rVV10 run on YBr3 (space group R-3), sheet, 2 layers (remark: doubtful: the result may have an error that comes from the set-up or the analysis) finished: CBM effective mass = 1.09 m0
r²SCAN run on SrInB2O6 (space group #148), Pb at the In position (Pb_{In}), 1 out of 4 finished: electronic DOS in a window of about ±0.4 eV centered on the Fermi energy = 0.416 states/eV per atom
HSE06 run on Y3Sc3RuBi2 (space group P31m) finished: electronic DOS in a window of about ±0.4 eV centered on the Fermi energy = 0.673 states/eV per atom
PBEsol run on Cs2CuMnI3Cl3 (space group Fmm2) (remark: doubtful: the gap is so narrow that the bands may be inverted) finished: CBM effective mass = 0.32 m0
optB88-vdW run on calcium rhodium gallium germanide (Ca3RhGa3Ge2) (space group #189), (10-10) surface plane, film thickness 17.8 Å finished: computed band gap = 0.00 eV
HSE06 run on ordered Mg0.5Zn1.5GaPN4 (space group #1) finished: crystallographic density Dx = 5.172 g/cc, average distance from each atom to its closest neighbor = 1.776 angstrom, unit-cell parameter a = 5.093 angstrom, b-axis length = 5.530 angstrom, lattice constant c = 6.086 angstrom, mean bond length at the Mg site for 4-fold coordination = 2.048 angstrom
r²SCAN run on hafnium niobium aluminum carbide (Hf3NbAl2C2) (space group #156), neutral Hf monovacancy (V_{Hf}) (site 3 of 3), supercell of 32 atoms finished: mean outward relaxation of the nearest neighbours around the defect = 0.100 angstrom, maximum host-atom displacement = 0.106 angstrom
r²SCAN+D3(BJ)-ATM run on Zr2O (space group P42/mnm), (001) surface, 8.1 Å film finished: work function Φ = 3.35 eV
r²SCAN+SOC run on RhPt2Sn4 (space group R-3m), (10-11) surface, 10.9 Å film finished: work function Φ = 4.38 eV
MS-PBEl run on InAl2NAs2 (space group Cm), (010) surface, 7.5 Å film finished: VBM depth below vacuum = 5.05 eV
HSE06 run on WFePd6 (space group P4/mmm), Mn substituting for Fe, 1 in 4 (remark: doubtful: it includes the strain energy of another functional's geometry) finished: ΔE_sub = -2.46 eV
r²SCAN run on PtSbAs (space group #198), (001) surface plane, film thickness 12.4 Å finished: average distance from each atom to its closest neighbor = 2.525 angstrom, slab thickness between the outermost nuclei = 10.86 angstrom, min. internuclear distance = 2.433 angstrom
HSE03 run on Ca3Cu4 intermetallic (space group #148), neutral C interstitial defect (C_{i}), supercell of 28 atoms finished: electronic DOS in a window of about ±0.4 eV centered on the Fermi energy = 0.392 states/eV per atom
vdW-DF-C09 run on Ta8Mo intermetallic (space group #139), (101) surface plane, film thickness 12.3 Å finished: work function Φ = 3.43 eV
r²SCAN run on cobalt nickel indium antimonide (Co2Ni2InSb) (space group #187), neutral In-on-Co antisite (In_{Co}), supercell of 36 atoms (remark: not the ground state) finished: electronic DOS in a window of about ±0.4 eV centered on the Fermi energy = 0.517 states/eV per atom, DOS spin polarization near EF = -45.11 %, maximum spin magnetic moment on a single atom = 1.699 μ_B
MACE-MPA-0 (machine-learned potential) run on ceria (CeO2) (space group Fm-3m), (111) surface, 6.2 Å film finished: surface energy per unit area = 0.56 J/m²; vs experiment: CeO2 (Fm-3m): mean surface energy = 1.16 J/m² (surface enthalpy, anhydrous surface, averaged over facets, calorimetry on nanoparticles)
SevenNet-l3i5 (machine-learned potential) run on Ti4AuAsN2 (space group P-6m2), (11-20) surface, 7.7 Å film finished: surface energy per unit area = 1.43 J/m²
r²SCAN+SOC run on Mg2PdAl intermetallic (space group #194), (0001) surface plane, film thickness 4.3 Å finished: electronic DOS in a window of about ±0.2 eV centered on the Fermi energy = 0.262 states/eV per atom
r²SCAN run on CrSeI (space group #59) finished: maximum spin magnetic moment on a single atom = 3.156 μ_B
PBEsol run on hafnium silicide (Hf3Si2) (space group #127), Li at the Si position (Li_{Si}), 1 out of 12 finished: electronic DOS in a window of about ±0.4 eV centered on the Fermi energy = 0.708 states/eV per atom
PBEsol run on W3Cr2 intermetallic (space group #123) finished: electronic DOS in a window of about ±0.2 eV centered on the Fermi energy = 0.603 states/eV per atom
r²SCAN+SOC run on BaAg2Sn2 intermetallic (space group #139), Rb at the Ba position (Rb_{Ba}), 1 out of 5 finished: electronic DOS in a window of about ±0.4 eV centered on the Fermi energy = 0.403 states/eV per atom
LDA run on Rb2TaCl6 (space group Fm-3m), (111) surface, 23.0 Å film finished: electronic DOS in a window of about ±0.2 eV centered on the Fermi energy = 1.081 states/eV per atom
rVV10 run on In3GaSe2S2 (space group Pm), As substituting for S (site 1 of 4), 1 in 8 finished: computed energy of the lowest unoccupied state relative to the highest occupied state = 0.000 eV